- AgK4Te3 in I4/mcm: r²SCAN+rVV10 calculated density 4.14 g/cm³, formation energy with respect to competing phases -8 meV per atom, cohesive energy 2.80 eV atom⁻¹, electronic density of states at the Fermi level N(E_F) 0.28 per eV per atom
- NaCl-type TmS: anisotropic Eliashberg theory in r²SCAN r2SCAN superconducting critical temperature from the anisotropic Eliashberg equations 4.4 K
- K5Ni2O4F in P4/ncc: r²SCAN+U K_0 30 GPa
- Pt2Se3S in P-3m1: HSE06+D3 net spin moment 0.00 μB/atom